Calculations on [Cu(C₆H₁₈N₄)]⁺(aq) (roughly tetrahedral, singlet, ligand bound by 4 amine N; ligand, in any protonation state: triethylenetetramine) with ωB97M-V/SMD//B3LYP-D4 with no outer waters yield a q_IAO(Cu) of 0.67 e, an intrinsic atomic orbital charge on the triethylenetetramine ligand of 0.33 e and a highest IAO charge on any H atom of 0.324 e.